Computed values

At the HSE06 hybrid DFT level, the tin indium telluride Sn2In2Te5 [P-3m1] (P-3m1-ordered, unlike-pair fraction 0%) shows a DOS within ~0.4 eV of EF of 0.313 states/eV per atom. According to HSE06 hybrid DFT, TiTa5Al2 [P-4m2] has a DOS within ~0.2 eV of EF of 0.993 states/eV per atom. At the SevenNet-0 (machine-learned potential) level, Hf2Si [Pnma] shows an elastic Debye temperature θD of 229.1 K. At the r2SCAN meta-GGA level, AlB2-type NbB2 [P6/mmm] shows a DOS within ~0.2 eV of EF of 0.325 states/eV per atom, a ⟨vF⟩ of 8.587 10⁵ m/s, an arithmetic mean of the Voigt and Reuss shear moduli of 211.2 GPa, a Young's modulus (Voigt–Reuss–Hill average) of 512.2 GPa, a second-order elastic constant C11 of 609.3 GPa and a second-order elastic constant C12 of 127.4 GPa. When it is measured, the Young's modulus is 630 GPa. According to r2SCAN meta-GGA, intermetallic MgAg2Zn [P4/mmm] has a DOS within ~0.2 eV of EF of 0.246 states/eV per atom. According to N12, the scandium titanium oxide Sc2Ti2O7 [Fd-3m] has a me* of 1.27 m₀. According to GGA-PBEsol, As3PSi4Ta2V2 [I4mm] has an atomic volume of 15 A^3/atom. At the HSE06+D3(BJ) level, HI3 [P2_1/m] shows an energy at which optical absorption first reaches 10 per micrometre of 2.386 eV, a reflectivity R(λ = 589 nm) of 21.81 %, an optical constant n at 589 nm of 2.722, an extinction coefficient κ (λ = 589 nm) of 0.266, an optical constant n at 193 nm of 1.917 and an extinction coefficient κ (λ = 193 nm) of 0.541. According to AM05, SrAg3Al2 [P6/mmm] (+3% uniaxial strain along [0001]) has a DOS within ~0.2 eV of EF of 0.450 states/eV per atom and an applied uniaxial stress (σ > 0 for tension) of 3.060 GPa. At the BEEF-vdW level, CdCu2Ga2S6Zn [P1] ((001) biaxial strain, ε∥ = +2.4%, ε⊥ = 0) shows a hole effective mass (harmonic mean over directions) of 0.381 m₀. At the r2SCAN meta-GGA level, intermetallic Pt4Ni3Sn [I4/mmm] (treated as non-magnetic) shows a DOS within ~0.4 eV of EF of 1.317 states/eV per atom and a relative energy E_rel (FM-initialized state taken as zero) of 107.2 meV per Ni atom. At the GGA-PBEsol level, tetragonal potassium metaniobate ((110) biaxial strain, ε = -2%) shows a total energy per atom referenced to zero strain of 9.211 meV atom⁻¹ and an average in-plane normal stress (+ tensile, − compressive) of -5.736 GPa.